Calculated properties

r2SCAN+D4 predicts that HgMgS4Se2Zn4 in Cm has a directionally averaged hole effective mass (harmonic mean) of 0.486 mₑ.